| crystal | space group | system | method | volume [Å³/atom] |
|---|---|---|---|---|
| GaAlPN | Pmm2 | - | PBEsol | 15 |
| silver tetracyanoborate | P4̄3m | uniaxial strain ∥ [001]: -3% | PBEsol | 18 |
| Al₃N₂Sb | P3m1 | - | PBEsol | 15 |
| CaCu₄Zn₂ | I4/mmm | - | r2SCAN | 15 |
| Y₂Pt₃Si | R3̄m | - | optB88-vdW | 18 |
| NaBeP | P6₃/mmc | - | PET-OMat-S+D3(BJ) (machine-learned potential) | 16 |
| Hg₄CdSe₂Te₃ | Imm2 | - | Stillinger-Weber (force field) | 31 |
| Ag4Zn2Si2Se5S3 | P1 | - | r2SCAN | 23 |
| lithium hexafluoroplumbate | P3̄1m | - | r2SCAN+rVV10 | 11 |
| zinc-blende aluminium phosphide | F4̄3m | - | LDA | 20 |
| VGeW | I4mm | - | optB86b-vdW | 15 |
| ScIn2BN4 | C2/m | - | PET-OMat-S (machine-learned potential) | 11 |